Computed values

We ran r²SCAN on interstitial H in amorphous InGaZnO4 (cooled at 270 K/ps) (mean over sites) (remark: a learned potential made the glass; not checked against measurements; the RPA puts such levels lower in energy; some of its traps are shallow in r2SCAN, and may ionise in a larger cell) and found that its (+/−) level's depth below the conduction band minimum is -0.73 eV and its depth of the ε(+1/-1) transition level below the CBM, after any downhill hop at each charge is -0.72 eV.